Calculated properties

compound	symmetry	case	method	remark	magnetization M [μ_B/atom]
Hf3VN4	Pm-3m	-	DFT-PBEsol	not the ground state	0.2
titanium dichloride	Fm-3m, #225	-	DFT-r2SCAN	-	0.7
TiTaCu2	P4/mmm, #123	-	WC	-	0.1
AgTi	I41/amd, #141	-	DFT-r2SCAN	-	0.8
HfNiGe	F-43m, #216	keeping the HfNiSn lattice	DFT-HSE06	-	0.0
nickel monoaluminide	P4/mmm, #123	keeping the NiZn lattice	DFT-r2SCAN	-	0.0
HfVN2	R3m	-	rVV10	-	0.3
VTaSi2	P-6m2, #187	-	DFT-PBE	doubtful	0.2
TaNi3	I4/mmm	on the lattice of TaGa3	DFT-r2SCAN	-	0.0
L11 NiCu	R-3m	-	DFT (LDA)	-	0.0
VFeSb	F-43m, #216	keeping the NbFeSb lattice	DFT-r2SCAN	doubtful	0.0
HfVGe2	P4/mmm, #123	-	DFT-PBEsol	not the ground state	0.1
A15 V3Ge	Pm-3n	on the lattice of V3Si	DFT-PBEsol	-	0.0
WNi	Pm-3m, #221	keeping the WMo lattice	optB88-vdW	-	0.0
NiAgRh2	I4/mmm, #139	keeping the NiAgCu2 lattice	DFT-PBEsol	-	0.0
TaVCN	P3m1, #156	keeping the TaNbCN lattice	PW91	-	0.3